Calculated properties

r2SCAN+rVV10 with HSE06 band edges gives a cubic Cu3TaS4 (100)/cubic BaO (100) heterostructure a valence offset (film less substrate) of -0.496 eV and a conduction offset (film less substrate) of -0.876 eV.